Computed values

Compound; Symmetry; System; Functional; Result; measured
Y2NbRu2; C2/c; -; r2SCAN; net moment 0.00 μB/atom; -
ZnNiMn2O6; R3; (0001) surface; r2SCAN+U; surface energy 0.85 J/m2; -
Ca2HfBe2As4; R-3m; temperature: 300; Boltzmann equation in PET-MAD, on a structure that the potential relaxed and DFT didn't; "mean lattice thermal conductivity at 300 K by the Boltzmann equation in a learned potential 6.86 W/(m K); lattice thermal conductivity in its best direction at 300 K by the Boltzmann equation in a learned potential 8.76 W/(m K); lattice thermal conductivity in its worst direction at 300 K by the Boltzmann equation in a learned potential 3.05 W/(m K); ratio of the best direction's lattice thermal conductivity to the worst's at 300 K by the Boltzmann equation in a learned potential 2.87; mean lattice thermal conductivity with one isotope of each element at 300 K by the Boltzmann equation in a learned potential 6.92 W/(m K); mean width of the phonons, as a share of their frequency, at 300 K by the Boltzmann equation in a learned potential 0.95 %"; -
ordered AgBe3Ga0.5Al0.5O5; P-3m1, no. 164; -; r2SCAN; "lattice thermal conductivity along a at 300 K by the Boltzmann equation in r2SCAN 70.34 W/(m K); lattice thermal conductivity along b at 300 K by the Boltzmann equation in r2SCAN 70.34 W/(m K); lattice thermal conductivity along c at 300 K by the Boltzmann equation in r2SCAN 18.00 W/(m K); free path beyond which half of the heat is carried at 300 K by the Boltzmann equation in r2SCAN 36.0 nm; mean lattice thermal conductivity with one isotope of each element at 300 K by the Boltzmann equation in r2SCAN 54.68 W/(m K); share of the heat-carrying phonons' scattering that is by four-phonon collisions at 300 K by the Boltzmann equation in r2SCAN 4.9 %"; -
ScW3Re; R3m, no. 160; -; r2SCAN; volume 16.2 Å³/atom; -
Ca2Mg2Cu6Zn9(01-12); R-3m, no. 166; -; r2SCAN; surface energy 1.07 J/m2; -
gamma′-Fe4N; Pm-3m; -; r2SCAN; energy of formation -0.06 eV/atom; formation enthalpy = -11.09 kJ/mol (298 K)
zinc monoiodide (ZnI); P63/mmc, no. 194; -; HSE06+D3; "theoretical least direct gap 2.79 eV; density 5.17 g/cm³; energy above competing phases 137 meV/atom"; -